Computed values

compound & system & method & remark & result \\
\hline
reaction Ti(N(CH3)2)2Cl2* + SiCl3* → Ti(N(CH3)2)2Cl* + SiCl4* on Si/Ti-terminated Ti5Si3(0001) & - & rev-vdW-DF2 & this method missed its lab check; the program warned about an electronic state; the barrier may be far too high, as the path may not begin at the reactant's lowest pose; further bonds break past the saddle & transition-state energy relative to the separately adsorbed reactants 1.74 eV \\
(0001)-oriented β-Si$_{3}$N$_{4}$ with surface concentrations of 6.0 × 10¹⁴ NH$_{2}$/cm² and 6.0 × 10¹⁴ NH/cm² & C atom (in a molecule with no bond to the surface; bonded to 4 C) of intact adsorbed tBuCOOH, coverage 0.67 per nm² & HSE06 ΔSCF on r2SCAN+rVV10 geometries & not checked against measurements & core-level C 1s binding-energy shift (relative to C bonded to 4 C in gaseous tBuCOOH) -1.74 eV \\
amorphous In-Ga-Zn-O (In:Ga:Zn = 3:2:1) & O atom (bonded to 2 In and 1 Ga; 3.01 Å from the defect) at an O vacancy (charge 0; the missing O was bonded to 2 In, 1 Ga and 1 Zn; nearest metals Zn at 1.5 Å, Ga at 1.7 Å, In at 2.2 Å, In at 2.7 Å and In at 3.2 Å) & HSE06 on r2SCAN geometries & such values missed their lab check; a learned potential made the glass & ¹⁷O quadrupole coupling constant (C_Q) 3.12 MHz \\
layered hexagonal phase of ZnS with a magnesium cation fraction of 50%, constrained to stay flat & stress-free, one quasi-random Zn24Mg24S48 cell & DFT (r2SCAN) & not checked against measurements & a 4.123 Å; unit-cell parameter c 5.526 Å \\